Calculated properties

[r2SCAN on r2SCAN+rVV10 geometries] SiO2(101) (α-cristobalite, 4.9 OCH3 nm⁻²), surface C atom (bonded to 3 H, and to Cl of the adsorbate; 0.5 Å above the adsorbate-free surface's top heavy atom) beside reacted AlCl3 (split into AlCl2 (on O) and CH3Cl (with CH3 from the slab, with no bond to the surface)), areal coverage of 0.61 per square nanometer (remark: other products may be lower): Bader charge on C in the ground state = 0.09 e, final-state Bader charge of C, including the core-hole charge = -0.88 e
[r2SCAN on r2SCAN+rVV10 geometries] bare Mo(110), C atom (bonded to 3 H and C; one of 2 alike) of intact adsorbed Hf(MeCp)2Me(OMe), coverage 0.65 per nm² (remark: partly dissociated, with a bond stretched by over 18%; at best metastable, as a reacted form is lower): Bader charge on C in the ground state = 0.04 e, final-state Bader charge of C, including the core-hole charge = -1.15 e, ΔN_Bader of the adsorbate (core-hole state minus ground state, overestimates charge transfer) = 0.56
[r2SCAN on r2SCAN+rVV10 geometries] hydroxylated rutile SnO2(110) with 4.7 terminal and 4.7 bridging OH per nm², C atom (in CH3Ga; bonded to 3 H and Ga) of the adsorbed product of the step O-H* + O-GaMe2* → (O)2GaMe* + CH4 (earlier: GaMe3 binds at O-H and loses Me as CH4), areal coverage of 0.78 per square nanometer (remark: the product may have lower forms): Bader charge on C in the ground state = -0.38 e, final-state Bader charge of C, including the core-hole charge = -1.21 e, ΔN_Bader of the adsorbate (core-hole state minus ground state, overestimates charge transfer) = 0.23
[r2SCAN on r2SCAN+rVV10 geometries] clean (0001) face of Al2O3 in the alpha phase, C atom (bonded to 2 C and 2 Co) of intact adsorbed dicobalt hexacarbonyl tert-butylacetylene, areal coverage of 0.73 per square nanometer (remark: a bond of the surface opens): Bader charge on C in the ground state = -0.28 e, final-state Bader charge of C, including the core-hole charge = -1.16 e, ΔN_Bader of the adsorbate (core-hole state minus ground state, overestimates charge transfer) = 0.19
[r2SCAN on r2SCAN+rVV10 geometries] bare Cu2O(111), C atom (bonded to 3 H and C) of intact adsorbed acetic acid, coverage 0.81 per nm² (remark: another termination may be more stable; the surface is metastable, as it has a lower form; includes a rearrangement of the slab; less sure, as electrons probably drifted into a level that the hole pulls down): final-state Bader charge of C, including the core-hole charge = -1.10 e, ΔN_Bader of the adsorbate (core-hole state minus ground state, overestimates charge transfer) = 0.19
[r2SCAN on r2SCAN+rVV10 geometries] bare β-Si3N4(0001), C atom (bonded to O and Co, and to N of the surface; one of 2 alike) of intact adsorbed CoCp(CO)2, coverage 0.67 per nm² (remark: the surface is metastable, as it has a lower form): Bader charge on C in the ground state = 1.05 e
[r2SCAN on r2SCAN+rVV10 geometries] clean AlN(10-10), C atom (in CH3; bonded to 3 H, and to Al of the surface) of reacted AlMe2(OiPr) (split into C4H10AlO (on Al and N) and CH3 (on Al)), areal coverage of 0.59 per square nanometer (remark: other products may be lower): Bader charge on C in the ground state = -0.68 e, final-state Bader charge of C, including the core-hole charge = -1.37 e, ΔN_Bader of the adsorbate (core-hole state minus ground state, overestimates charge transfer) = 0.18
[r2SCAN on r2SCAN+rVV10 geometries] bare TiN(100), C atom (in C3H7O; bonded to H, O and 2 C) of the adsorbed product of the step Ti(OiPr)4 → Ti(OiPr)3* + OiPr*, coverage 0.86 per nm² (remark: not fully relaxed in its magnetic state; the product may have lower forms): Bader charge on C in the ground state = 0.67 e
[r2SCAN on r2SCAN+rVV10 geometries] HfO2 (amorphous, 6.7 surface F per nm²), C atom (bonded to 3 H and N; one of 4 alike) of intact adsorbed SiMe2(NMe2)2, areal coverage of 0.84 per square nanometer (remark: one small patch, and a learned potential made the glass; the surface is metastable, as it has a lower form): Bader charge on C in the ground state = 0.30 e, final-state Bader charge of C, including the core-hole charge = -0.80 e, ΔN_Bader of the adsorbate (core-hole state minus ground state, overestimates charge transfer) = 0.09, initial-state ΔBE(C 1s) range across like atoms (max − min) = 0.37 eV
[r2SCAN on r2SCAN+rVV10 geometries] clean InP(110), C atom (bonded to H and 2 C; one of 3 alike) of intact adsorbed pyridine, areal coverage of 0.68 per square nanometer: Bader charge on C in the ground state = 0.14 e, initial-state ΔBE(C 1s) range across like atoms (max − min) = 0.28 eV
[r2SCAN on r2SCAN+rVV10 geometries] Si(100)-(2×1) with two F atoms per dimer, one at each end, C atom (in C2H5O; bonded to 2 H, O and C) of reacted Si(OEt)4 (split into C6H15FO3Si (with F from the slab, with no bond to the surface) and C2H5O (on Si)), areal coverage of 0.85 per square nanometer (remark: other products may be lower): Bader charge on C in the ground state = 0.48 e, final-state Bader charge of C, including the core-hole charge = -0.59 e, ΔN_Bader of the adsorbate (core-hole state minus ground state, overestimates charge transfer) = 0.16
[r2SCAN on r2SCAN+rVV10 geometries] Ge(100)-(2×1), with one H on each dimer atom, C atom (in CH3; bonded to 3 H, and to Ge of the surface) of the adsorbed product of the step Ge-H* + AlMe2(OiPr) → Ge-Me* + AlHMe(OiPr), coverage 0.78 per nm² (remark: the product may have lower forms): Bader charge on C in the ground state = -0.37 e, final-state Bader charge of C, including the core-hole charge = -1.20 e, ΔN_Bader of the adsorbate (core-hole state minus ground state, overestimates charge transfer) = 0.47
[r2SCAN meta-GGA] Ta (P42/mnm), interstitial C, most stable site, C next to 7 Ta: C Bader charge = -1.81 e, Bader atomic volume of carbon = 11.1 Å^3
[r2SCAN on r2SCAN+rVV10 geometries] clean β-Ga2O3(010) slab, C atom (in C2H6N; bonded to 3 H and N; C-N 1.40 Å) of reacted SiH(NMe2)3 (split into C4H12N2Si (on Ga and O), H (on Ga) and C2H6N (on Ga)), areal coverage of 0.73 per square nanometer (remark: the surface is metastable, as it has a lower form; other products may be lower): Bader charge on C in the ground state = 0.45 e, final-state Bader charge of C, including the core-hole charge = -0.66 e, ΔN_Bader of the adsorbate (core-hole state minus ground state, overestimates charge transfer) = 0.26